Computed values

When a neutral vacancy on the magnesium sublattice (site 2 of 3) in Mg3Zr2Ga3 (space group Pmmm, #47) (32-atom supercell, referenced to the pure elements) is calculated with r2SCAN, the defect formation energy is 1.20 eV.

When a neutral vacancy on the zirconium sublattice (site 2 of 3) in Zr3TaWC5 (space group Cm, #8) (30-atom supercell, referenced to the pure elements) is calculated with optPBE-vdW (remark: doubtful: it includes the strain energy of another functional's geometry), the defect formation energy is 8.37 eV.

We ran WC on a neutral Nb vacancy in Ba3MnNb2O9 (space group P-3m1) (30-atom cell, from the pure elements) (remark: doubtful: it includes the strain energy of another functional's geometry) and found that its defect formation energy is 7.08 eV.

When a neutral gold-on-magnesium antisite (next to 2 Au and 10 Mg) in Mg7Au (space group Fm-3m, #225) (Au-rich case, periodic cell with 64 atoms) is calculated with r2SCAN, the defect formation energy is -1.25 eV.

When a neutral Ne interstitial in Ag2ZnSnS2Te2 (space group Fmm2) (32-atom cell, from the pure elements) is calculated with PBEsol, the defect formation energy is 1.04 eV.

We ran r²SCAN+D4 on a neutral vacancy on the tellurium sublattice (site 3 of 3) in In5Ga3Te3Se5 (space group P1, #1) (32-atom supercell, referenced to the pure elements) and found that its defect formation energy is 2.12 eV.

When a neutral helium interstitial defect in VMnAl2 (space group P4/mmm, #123) (32-atom supercell, referenced to the pure elements) is calculated with PBEsol (remark: doubtful: the cell isn't fully relaxed), the defect formation energy is 4.65 eV.

We ran r2SCAN on a neutral Sn vacancy (12-fold site) in Sr3In8Sn3 (space group C2/m) (28-atom cell, from the pure elements) (remark: doubtful: it includes the strain energy of another functional's geometry) and found that its defect formation energy is 0.21 eV.

We ran MS1 on a neutral vacancy on the magnesium sublattice in Mg3Ag3Sn (space group P6_3/m, #176) (28-atom supercell, referenced to the pure elements) (remark: doubtful: it includes the strain energy of another functional's geometry) and found that its defect formation energy is 0.96 eV.

When a neutral vacancy on the indium sublattice (site 2 of 2) in cadmium indium selenide (CdIn2Se4) (space group I-42m, #121) (28-atom supercell, referenced to the pure elements) is calculated with r²SCAN+rVV10, the defect formation energy is 4.18 eV.

When a neutral vacancy on the carbon sublattice in Sc2CS (space group R-3m, #166) (28-atom supercell, referenced to the pure elements) is calculated with LDA (remark: doubtful: it includes the strain energy of another functional's geometry), the defect formation energy is 0.91 eV.

We ran OFR2 on a neutral iridium-on-platinum antisite in V2Ir3Pt3 (space group P-6m2, #187) (24-atom supercell, referenced to the pure elements) (remark: doubtful: it includes the strain energy of another functional's geometry) and found that its defect formation energy is -0.20 eV.

We ran PBEsol on a neutral vacancy on the fluorine sublattice in CsNa2H2F (space group Immm, #71) (30-atom supercell, referenced to the pure elements) and found that its defect formation energy is 5.92 eV.

When a neutral yttrium-on-gold antisite (next to 6 Au and 8 Y) in Y4Au5In (space group P4/mmm, #123) (40-atom supercell, referenced to the pure elements) is calculated with HSE06 (remark: doubtful: it includes the strain energy of another functional's geometry), the defect formation energy is 2.89 eV.

We ran LDA on a neutral P vacancy in LaPSe (space group Pnma) (24-atom cell, from the pure elements) (remark: doubtful: it includes the strain energy of another functional's geometry) and found that its defect formation energy is 1.45 eV.

When a neutral vacancy on the carbon sublattice (site 1 of 3) in Nb6C5N (space group P-31m, #162) (36-atom supercell, referenced to the pure elements) is calculated with optB88-vdW (remark: doubtful: it includes the strain energy of another functional's geometry), the defect formation energy is 0.53 eV.

We ran r²SCAN+SOC on a neutral nitrogen interstitial defect in La2Au4Ga3Si (space group P-4m2, #115) (30-atom supercell, referenced to the pure elements) (remark: doubtful: it includes the strain energy of another functional's geometry) and found that its defect formation energy is -0.15 eV.

When a neutral selenium-on-tin antisite (site 2 of 3) in Sn3Ge5Se3Te5 (space group Pm, #6) (32-atom supercell, referenced to the pure elements) is calculated with r2SCAN (remark: doubtful: it includes the strain energy of another functional's geometry), the defect formation energy is 0.88 eV.

We ran MACE-MPA-0 (machine-learned potential) on a neutral vacancy on the copper sublattice in Cu2ZnAlTe4 (space group I-42m, #121) (32-atom supercell, referenced to the pure elements) and found that its defect formation energy is 1.01 eV.

When a neutral vacancy on the germanium sublattice (site 4 of 5) in Sn4SiGe5 (space group Cm, #8) (30-atom supercell, referenced to the pure elements) is calculated with PBEsol, the defect formation energy is 1.03 eV.

We ran HSE06 on a neutral vacancy on the tellurium sublattice (site 1 of 3) in Zn8SSeTe6 (space group Pmm2, #25) (32-atom supercell, referenced to the pure elements) (remark: doubtful: it includes the strain energy of another functional's geometry) and found that its defect formation energy is 3.28 eV.

When a neutral B interstitial in Zr (space group Fm-3m) (27-atom cell, from the pure elements) is calculated with LDA (remark: doubtful: it includes the strain energy of another functional's geometry), the defect formation energy is -0.92 eV.

We ran PET-OMAD-S (machine-learned potential) on a neutral vacancy on the arsenic sublattice (site 5 of 6) in In4GaBAs6 (space group P1, #1) (36-atom supercell, referenced to the pure elements) and found that its defect formation energy is 1.45 eV.

When a neutral P vacancy (next to 2 Al and 2 Ga) in Ga5Al3P2As6 (space group Pm) (32-atom cell, from the pure elements) is calculated with LDA (remark: doubtful: it includes the strain energy of another functional's geometry), the defect formation energy is 3.48 eV.